Simulation summary

With DFT (PBE), we obtain for Cs2ZrSe3 in Cmcm a net spin moment of 0.00 μ_B/atom.
Calculations on FePO4 (ferric orthophosphate) in Fddd with r2SCAN meta-GGA yield an enthalpy of formation of -2.08 eV/atom. In experiments on FePO4 (heterosite, Pnma), the formation enthalpy is -299.6 kcal/mol.
With r2SCAN meta-GGA, we obtain for LiCo2F6 in P42/mnm a density ρ of 4.12 g/cm³, an energy above the lowest-energy combination of other phases of 8 meV per atom and an E_coh of 4.27 eV/atom.
With r²SCAN+U, we obtain for Bi2CoFeO6 in P1 an enthalpy of formation of -1.38 eV/atom.